Simulation summary

## ScGaAlN3 (P3m1)
DFT-HSE06 results
calculated energy band gap: 2.53 eV